Simulation summary

Task: estimate the GGA-PBEsol result for I$_\text{Te}$ (next to 3 Ge and 3 Te) in GeSb$_{2}$Te$_{4}$ (R$\bar{3}$m) (under +1.5% of biaxial strain in the (0001) plane (on the ordered crystal's own axes), 6.25% I).
Answer: density of states within about 0.4 eV of the Fermi level 0.435 states/eV per atom